DFT results

At the DFT-PBEsol level, V₄N in Pm3̄m, No. 221 (remark: without LO-TO splitting) shows a top optical phonon of 731 cm-1.

According to DFT-PBEsol, CdV2Se4 in Fd-3m has a net moment of 0.6 μB/atom.

According to DFT-PBEsol, a sheet of WReSSe3 (-1.5% biaxial strain in its plane) has a density of states within about 0.2 eV of the Fermi level of 0.380 states/eV per atom, an energy relative to the unstrained cell of 5.573 meV/atom and a mean in-plane stress, positive in tension of -2.004 N/m.

At the DFT-PBE level, ZnSnPAs in Pmm2, No. 25 (+0.5% [010] uniaxial strain) shows a volume of 25 Å³/atom.